La11Rh4In9 (space group Cmmm) by r²SCAN => La 5d electron count per atom (filled states) 2.1, mean energy of the filled lanthanum 5d states measured from the Fermi level -1.92 eV, La 4f electron count per atom (filled states) 0.2, mean energy of the filled lanthanum 4f states measured from the Fermi level -1.39 eV, Rh 4d electron count per atom (filled states) 8.3, mean energy of the filled rhodium 4d states measured from the Fermi level -2.28 eV
CuSn$_{2}$TeS$_{3}$ (space group No. 166) by r²SCAN+rVV10 => Cu 3d electron count per atom (filled states) 9.7, centre of gravity of the occupied Cu 3d states with respect to the top of the valence band -2.17 eV, Sn 5s electron count per atom (filled states) 1.4, centre of gravity of the occupied Sn 5s states with respect to the top of the valence band -7.30 eV, Sn 5p electron count per atom (filled states) 1.9, Te 5s electron count per atom (filled states) 1.8
Ca$_{2}$AgAu$_{4}$Ge$_{3}$ (space group No. 115) by r²SCAN => Ag 4d electron count per atom (filled states) 9.9, mean energy of the filled silver 4d states measured from the Fermi level -4.78 eV, Au 5d electron count per atom (filled states) 9.7, mean energy of the filled gold 5d states measured from the Fermi level -5.09 eV, Ge 4s electron count per atom (filled states) 1.7, mean energy of the filled germanium 4s states measured from the Fermi level -8.70 eV
TaNiB (space group P21/m) by r²SCAN => Ta 5d electron count per atom (filled states) 3.9, mean energy of the filled tantalum 5d states measured from the Fermi level -3.52 eV, Ni 3d electron count per atom (filled states) 8.7, mean energy of the filled nickel 3d states measured from the Fermi level -2.95 eV, B 2p electron count per atom (filled states) 2.8, mean energy of the filled boron 2p states measured from the Fermi level -4.08 eV
Pt$_{3}$In$_{5}$Sn (space group No. 15) by r²SCAN => Sn 5s electron count per atom (filled states) 1.3, mean energy of the filled tin 5s states measured from the Fermi level -7.70 eV, Sn 5p electron count per atom (filled states) 2.5, mean energy of the filled tin 5p states measured from the Fermi level -3.60 eV
Ba2YUS6 (space group P21/c) by r²SCAN+rVV10 => S 3p electron count per atom (filled states) 4.8, centre of gravity of the occupied S 3p states with respect to the top of the valence band -1.88 eV
C6H4BO2Br (space group C2/c) by r²SCAN+rVV10 => C 2p electron count per atom (filled states) 2.8, centre of gravity of the occupied C 2p states with respect to the top of the valence band -4.90 eV, H 1s electron count per atom (filled states) 0.7, centre of gravity of the occupied H 1s states with respect to the top of the valence band -5.85 eV, B 2p electron count per atom (filled states) 1.2, centre of gravity of the occupied B 2p states with respect to the top of the valence band -5.69 eV
Li4MnSn2Se7 (space group Cc) by r²SCAN+rVV10 => Mn 3d electron count per atom (filled states) 5.3, centre of gravity of the occupied Mn 3d states with respect to the top of the valence band -2.35 eV, Sn 5s electron count per atom (filled states) 1.2, centre of gravity of the occupied Sn 5s states with respect to the top of the valence band -7.72 eV, Sn 5p electron count per atom (filled states) 2.0, Se 4p electron count per atom (filled states) 4.9